Simulation summary

Q: What does PBEsol give for VTi2CN2 (#12) (-0.5% biaxial strain in the (100) plane)?
A: The longest center-to-vertex distance in the Ti coordination polyhedron is 2.112 angstrom and the lattice strain Δd/d_0 of the (100) planes is 0.328 %.